## Ti3ZnC2 in P63/mmc
PBEsol+DMFT at 600 K with a fixed double counting, paramagnetic results
paramagnet's gap by DMFT: 0.0 eV
mass enhancement by DMFT: 1.11
electronic heat capacity coefficient γ by DMFT, per formula unit: 6.1 mJ/(mol K²)
largest instantaneous local moment along one axis by DMFT: 1.55 μB
paramagnet's largest lasting local moment along one axis by DMFT: 0.10 μB

## scandium iron germanide (ScFeGe2) in Pbam
DFT-r2SCAN results
density: 6.50 g/cm³
energy above competing phases: 9 meV/atom
cohesive energy: 4.59 eV/atom
states at Fermi level: 0.44 per eV per atom

## Ba2SiS4 in Pnma
PBEsol-1/2 results
excess of the least direct gap over the band gap in PBEsol-1/2: 0.00 eV

## niobium oxide (NbO) in Pm-3m
DFT-r2SCAN results
logarithmic mean energy of the phonons that couple in r2SCAN: 24.8 meV
London penetration depth without defects in r2SCAN: 45 nm
coherence length without defects in r2SCAN: 242 nm
spread of the superconducting gap over the Fermi surface in r2SCAN: 103 %
product of λ and the phonons' mean square energy in r2SCAN: 476 meV²

## barium tantalum oxide (Ba3Ta4O12) in Im-3m
DFT-r2SCAN results
density: 8.33 g/cm³
energy above competing phases: 26 meV/atom
cohesive energy: 7.00 eV/atom
states at Fermi level: 0.18 per eV per atom

## barium magnesium phosphide (BaMg2P2) in P-3m1
HSE06, with r2SCAN's spin-orbit correction results
computed band gap in the cell: 1.77 eV

## SrBaSiO4 in P21/m
DFT-HSE06 results
computed least direct gap: 6.57 eV

## iron nickel antimonide (FeNiSb4) in P21/c
DFT-r2SCAN results
density: 7.97 g/cm³
energy above competing phases: 52 meV/atom
cohesive energy: 3.30 eV/atom
states at Fermi level: 0.24 per eV per atom
observed: Fe0.5Ni0.5Sb2 (alloy, loellingite, Pnnm): density = 8.12 g/cm³

## GeV3O9 in Cc
r2SCAN+U results
bulk modulus: 51 GPa

## ScCuSeS in C2/m
DFT-r2SCAN results
density: 4.65 g/cm³
energy above competing phases: 1 meV/atom
cohesive energy: 4.74 eV/atom

## Ca6ZrS8 in Fm-3m
diffusion Monte Carlo on cohesion (with LDA's fixed nodes) results
cohesive energy by diffusion Monte Carlo: 4.98 eV per atom

## praseodymium rhenium nitride (Pr3Re2N6) in I4/mmm
DFT-r2SCAN results
remark: 4f moments left out
net magnetic moment: 0.0 μB per atom

## strontium aluminum nitride (Sr3Al3N5) in P-1
DFT-r2SCAN results
density: 4.26 g/cm³
energy above competing phases: -3 meV/atom
cohesive energy: 4.94 eV/atom

## Sr2Ga3 intermetallic in Immm
DFT-r2SCAN results
density: 4.90 g/cm³
energy above competing phases: 131 meV/atom
cohesive energy: 2.85 eV/atom
states at Fermi level: 0.54 per eV per atom

## AlSi2P in I-42d
DFT-HSE06 results
computed least direct gap: 1.21 eV

## rubidium silver bromide (RbAg2Br3) in Cmcm
r2SCAN+rVV10 results
net magnetic moment: 0.0 μB per atom

## silver hafnium telluride (Ag4HfTe4) in Pbam
DFT-r2SCAN results
density: 7.56 g/cm³
energy above competing phases: 80 meV/atom
cohesive energy: 3.31 eV/atom

## Hf2CoAl8 in P4/mmm
DFT-r2SCAN results
volume: 16 Å³ per atom

## δ-SrSiO3
DFT-HSE06 results
computed band gap: 6.2 eV

## chromium rhodium nitride (Cr3RhN) in Pm-3m
DFT-r2SCAN results
density: 7.48 g/cm³
energy above competing phases: 69 meV/atom
cohesive energy: 4.47 eV/atom
states at Fermi level: 0.74 per eV per atom

## magnesium rhodium phosphide (MgRh2P) in Pnma
DFT-r2SCAN results
formation energy: -0.8 eV per atom

## cesium lithium antimonide (Cs2LiSb) in Cmcm
r2SCAN+rVV10 results
net magnetic moment: 0.0 μB per atom

## double perovskite WNiCa2O6
DFT-r2SCAN results
density: 6.09 g/cm³
energy above competing phases: -4 meV/atom
cohesive energy: 6.02 eV/atom

## elpasolite YNaCs2F6
r2SCAN+rVV10 results
bulk modulus: 42 GPa